First-principles data

Crystal	Case	Method	Remark	C_Q (e²qQ/h) of ¹⁷O [MHz]
non-crystalline InGaZnO₄	O atom (bonded to 1 Ga and 2 Zn at 1.83 to 1.93 Å), quenched structure 4, no defects	HSE06 on r2SCAN geometries	such values missed their lab check; a learned potential made the glass	5.34